DFT results

alpha-Al2O3 [R-3c], vacancy of Al, charge -3, atom: Al with 6 O at 1.85 to 1.97 Å, 2.4 Å from the defect; HSE06 ΔSCF on r²SCAN geometries (remark: such values missed their lab check, which had only other elements); Al 2p core-level binding energy shift from the defect-free crystal: -1.65 eV